trigonal V6O (P-31m, no. 162)
functional: PET-OMat-S (machine-learned potential)
average volume per atom: 15.8 Å^3/atom

Hf4Fe4Ir2Rh2AlIn3 (Fmm2)
functional: HSE06
average volume per atom: 15.5 Å^3/atom

W8Pt (I4/mmm), at 4 GPa
functional: GFN1-xTB (tight binding)
average volume per atom: 17.0 Å^3/atom

tetragonal Pd12Pt3Fe (P4/mmm, no. 123), under 2.5 GPa
functional: MACE-MPA-0 (machine-learned potential)
average volume per atom: 15.0 Å^3/atom